Relaxed structures from a DFT study of a free-standing (-111) film of 5 cation layers cut from monoclinic (P21/c) ZrO2; with 4 HF taken up on each face per 44 Å² cell

They can include metastable forms, forms that only their symmetry keeps from distorting, and reference structures, such as a clean host or a free molecule. Many lattices were held, and may come from another functional. Learned potentials proposed many of the starting structures, and made any amorphous part.

A film (8 F, 8 H, 40 O and 20 Zr atoms), relaxed in r2SCAN+rVV10:
76
Lattice="6.7597 0 0 3.2553 6.5656 0 0 0 31.8" pbc="T T F"
H 4.208 0.88 7
H 1.026 1.421 7.045
H 4.409 2.439 7.093
F 3.692 3.92 7.158
O 4.826 1.56 7.295
O 1.76 1.801 7.543
H 1.706 2.777 7.499
F 5.393 5.859 8.084
F 8.31 4.381 8.288
O 6.798 0.128 9
O 5.517 3.502 9.009
Zr 3.697 4.658 9.043
Zr 5.426 1.539 9.534
F 3.292 2.513 9.501
Zr 1.988 0.805 9.638
O 3.977 0.06 9.685
Zr 7.02 4.568 9.929
O 7.386 2.3 10.266
O 5.071 5.47 10.534
O 9.061 4.681 10.704
O 5.163 1.879 11.509
O 2.348 1.141 11.842
O 6.879 4.292 12.029
Zr 7.134 2.067 12.397
O 0.166 0.041 12.582
Zr 8.888 5.02 12.734
Zr 5.373 5.7 12.681
O 4.057 4.117 12.896
Zr 3.854 2.081 13.081
O 7.367 6.428 13.398
O 1.874 3.017 13.577
O 5.813 2.251 13.973
O 5.177 6.081 14.672
O 9.125 5.285 15.032
O 3.629 1.861 15.221
Zr 7.151 6.205 15.551
O 6.934 4.174 15.729
Zr 2.13 3.283 15.816
Zr 5.622 2.596 15.986
O 7.578 1.705 16.074
Zr 3.857 6.238 16.251
O 4.123 4.018 16.581
O 5.387 0.594 16.77
O 5.831 6.363 17.13
O 1.94 3.631 17.828
O 5.879 2.863 18.225
O 3.64 6.018 18.405
Zr 3.898 3.8 18.721
O 3.695 1.763 18.905
Zr 2.378 0.18 19.121
Zr 5.623 0.861 19.068
O 7.587 5.84 19.221
Zr 7.378 3.814 19.404
O 0.873 1.589 19.773
O 5.404 4.74 19.96
O 2.589 4.001 20.293
O 5.451 1.202 21.097
O 2.681 0.411 21.267
O 7.126 3.581 21.535
Zr 0.732 1.313 21.872
O 3.775 5.821 22.116
Zr 5.764 5.076 22.164
F 4.46 3.368 22.301
Zr 2.326 4.343 22.267
Zr 4.055 1.224 22.759
O 2.235 2.379 22.792
O 7.714 5.754 22.8
F 6.202 1.501 23.513
F 2.361 0.022 23.718
H 6.049 3.104 24.301
O 5.995 4.08 24.258
O 2.928 4.322 24.506
F 4.061 1.963 24.643
H 3.344 3.443 24.707
H 6.729 4.46 24.755
H 3.546 5.002 24.8

A film (8 F, 8 H, 40 O and 20 Zr atoms), relaxed in r2SCAN+rVV10:
76
Lattice="6.7597 0 0 3.2553 6.5656 0 0 0 32.3" pbc="T T F"
H 4.514 4.448 7.015
H 4.396 2.958 7.414
O 3.9 3.807 7.398
H 7.228 1.63 7.745
F 5.412 1.514 7.878
O 1.375 1.828 8.059
H 1.473 2.799 8.062
F 5.064 5.924 8.515
F 8.436 4.408 8.786
O 5.602 3.591 9.458
F 6.661 0.027 9.693
Zr 3.732 4.48 9.652
O 3.366 2.452 9.807
Zr 2.066 0.874 10.045
Zr 5.311 1.62 9.956
O 7.24 6.562 10.107
Zr 7.086 4.556 10.454
O 7.352 2.247 10.721
O 5.078 5.482 11.005
O 2.338 4.596 11.248
O 5.151 1.913 11.981
O 2.355 1.149 12.303
O 6.889 4.288 12.523
Zr 7.128 2.045 12.855
O 0.157 0.028 13.052
Zr 5.369 5.71 13.147
Zr 8.888 5.008 13.275
O 4.07 4.121 13.42
Zr 3.854 2.08 13.557
O 7.361 6.428 13.877
O 1.87 2.999 14.065
O 5.819 2.217 14.455
O 5.168 6.109 15.147
O 9.118 5.283 15.511
O 3.628 1.861 15.709
Zr 7.137 6.21 16.035
O 6.926 4.173 16.191
Zr 2.124 3.274 16.301
Zr 5.617 2.596 16.46
O 7.574 1.707 16.581
Zr 3.852 6.238 16.732
O 4.116 4.021 17.06
O 5.381 0.59 17.25
O 5.824 6.352 17.614
O 1.931 3.645 18.309
O 5.87 2.868 18.705
O 3.633 6.022 18.888
Zr 3.891 3.805 19.202
O 3.684 1.766 19.378
Zr 5.615 0.866 19.547
Zr 2.37 0.185 19.605
O 7.578 5.846 19.71
Zr 7.369 3.818 19.886
O 0.863 1.594 20.255
O 5.395 4.743 20.442
O 2.581 4 20.776
O 5.44 1.21 21.578
O 2.67 0.417 21.75
O 7.117 3.585 22.018
Zr 0.72 1.319 22.355
Zr 5.755 5.081 22.646
O 3.765 5.826 22.597
F 4.449 3.374 22.787
Zr 2.316 4.347 22.75
Zr 4.045 1.229 23.242
O 2.224 2.383 23.277
O 7.705 5.759 23.28
F 6.192 1.503 23.999
F 2.352 0.025 24.203
O 5.988 4.083 24.737
H 6.042 3.107 24.781
O 2.916 4.328 24.991
F 4.05 1.968 25.126
H 3.334 3.45 25.193
H 6.719 4.464 25.238
H 3.533 5.01 25.285
